With r2SCAN, we obtain for O_i point defect near the interface of a-HfO2 on a-In3GaZn2O8 (1.4 Å into the amorphous HfO2 from interface 2, bonded to 2 Hf + 1 O at charge 0, bonded to 2 Hf + 1 Zn at charge -2) (remark: one site in one model; the defect moves or rebonds away from this site; not converged with the cell's size; the same calculation in HSE06 missed its lab check) a thermodynamic charge-state transition energy (0/-2) measured from the valence band top of amorphous In3GaZn2O8 of 0.93 eV.

Calculations on carbon on the oxygen site near the interface of a-Al2O3 on a-In3GaZn2O8 (2.3 Å into the amorphous In3GaZn2O8 from interface 1) with HSE06 (remark: one site in one model; one charge is only metastable; the glass itself may hold the carrier; a nearby site is lower; a lower state of another sort isn't counted; includes a wider rearrangement of the stack; an unsure charge correction; this method missed its lab check) yield a thermodynamic charge-state transition energy (+6/+4) measured from the valence band top of amorphous In3GaZn2O8 of 2.64 eV.